Computed values

amorphous InGaZnO4 of low density (5.53 g/cm³), H atom (of a hydroxyl; nearest O at 0.980 and 1.93 Å; its O has Ga at 1.87 Å (which has 4 O), In at 2.22 Å (6 O)) at interstitial H (charge +1; as a hydroxyl; nearest metals Ga at 2.4 Å, In at 2.7 Å, Ga at 2.8 Å, Zn at 2.9 Å and Ga at 2.9 Å) by HSE06 on r²SCAN geometries (remark: such values missed their lab check, which had only other elements; a learned potential made the glass) -> quadrupole coupling C_Q of ²H 0.248 MHz, field-gradient asymmetry η 0.06
P-doped SnO₂ (P42/mnm, 6.25% of Sn sites substituted, 1.7×10²¹ cm⁻³), neutral dopants on a regular lattice, r2SCAN cell of the dopant-free crystal, SOC off by TASK on r²SCAN geometries (remark: not checked against measurements) -> shift on doping of the lowest level into which the valence band edge splits -0.358 eV, spectral weight of the lowest level into which the valence band edge splits 9 %, shift on doping of the second-lowest level into which the valence band edge splits 0.158 eV, spectral weight of the second-lowest level into which the valence band edge splits 85 %
alpha-quartz SiO2 in P3221, Zr on Si's site next to interstitial O, charge +2, spin 1, about C1 symmetry, nucleus: O with 2 Si at 1.57 to 1.65 Å, 3.31 Å from the atom with the most spin by r²SCAN on HSE06 geometries (remark: in a test radical the isotropic part was over 25% off the all-electron value) -> isotropic ¹⁷O hyperfine coupling a -4.03 MHz, axial ¹⁷O hyperfine coupling b (A∥ = a + 2b) -1.62 MHz
monoclinic ZrO₂ in P2₁/c, Fe_Zr defect, +1 charge state, S = 5/2, symmetry close to C1 by r²SCAN on HSE06 geometries -> net spin on all the Fe atoms 3.47 electrons, net spin on all the O atoms 1.53 electrons, net spin on all the Zr atoms 0.00 electrons